According to LAK on r2SCAN geometries, a Zn atom (bonded to 5 O; 2.71 Å from the defect) at interstitial H (charge +1; as a hydroxyl; nearest metals Ga at 2.4 Å, Zn at 2.4 Å, Zn at 2.5 Å, Ga at 2.6 Å and Zn at 2.7 Å) in amorphous oxide of Ga and Zn in the atomic ratio 1:5 (remark: such values missed their lab check; a learned potential made the glass) has a ⁶⁷Zn NQCC (C_Q) of -11.7 MHz. At the HSE06 level, the Ca-Ga pair (Ca_Al–Ga_Al) in alpha-aluminum oxide (R-3c) (charge 0, spin 1/2, about C1 symmetry, nucleus: Al with 6 O at 1.84 to 1.95 Å, 1.95 Å from the atom with the most spin) shows a quadrupole coupling constant CQ(²⁷Al) of 4.22 MHz, a nuclear quadrupole coupling asymmetry η of 0.59, an integrated spin magnetization in the atom's Voronoi volume of 0.002 electrons, a site-projected net spin of s character (PAW sphere) of -0.001 electrons and a d contribution to the site's PAW-sphere spin magnetisation of 0.002 electrons.